Computed values

crystal, case, theory, remark, "common logarithm of the fraction of sites occupied by the intact molecule at equilibrium at 250 °C, disregarding reactions"
clean copper (111) surface, "tricarbonyl(1,3-cyclohexadiene)ruthenium adsorbed on a full inhibitor layer of acetic acid (bound by AcOH → C2H3O2* + ½ H2; 6.7 per nm²), at a gas pressure of 10 Pa, in a 1.48 nm² simulation cell", transition-state theory on optB88-vdW//r2SCAN+rVV10, not checked against measurements; with estimated vibrations, -10.1
"amorphous HfO2 with 6.7 OH per nm², functionalized through O-H* + Ru(cymene)(chd) → O-Ru(cymene)(chd·H)*, chd = cyclohexadiene", "H2 adsorbed, at a gas pressure of 10 Pa, in a 1.19 nm² simulation cell", transition-state theory on optB88-vdW//r2SCAN+rVV10, not checked against measurements; one patch of a glass that a learned potential made, -7.7